First-principles data

- BaPdSi2Sn in I4mm, no. 107, on the lattice of BaPdGeSi2: r2SCAN meta-GGA mean density of states in a window of roughly ±0.2 eV centred on E_F 0.310 states/eV per atom, intraband plasma frequency ω_p (isotropic average) 5.097 eV, free-carrier plasma energy in the ab plane 5.609 eV, intraband plasma frequency ω_p (E ∥ c) 3.876 eV, orientation-averaged ρλ product 16.19 10⁻¹⁶ Ω m², resistivity–mean free path product in the basal plane 13.60 10⁻¹⁶ Ω m²
- MgRh2Ta in Fm-3m, no. 225: r2SCAN meta-GGA mean density of states in a window of roughly ±0.2 eV centred on E_F 0.716 states/eV per atom, mean Fermi velocity ⟨v_F⟩ 3.313 10⁵ m/s, intraband plasma frequency ω_p (isotropic average) 4.001 eV, orientation-averaged ρλ product 11.88 10⁻¹⁶ Ω m²
- O2PbV in R-3m, no. 166, +3% uniaxial strain along [1-100]: r2SCAN+SOC mean density of states in a window of roughly ±0.2 eV centred on E_F 0.503 states/eV per atom, maximum site-projected spin moment 1.773 μ_B, largest single-atom μ_orb (magnitude) 0.049 μ_B
- NiRu5 in P4/mmm, no. 123, on the lattice of Fe5Ni: DFT-LDA mean density of states in a window of roughly ±0.2 eV centred on E_F 0.991 states/eV per atom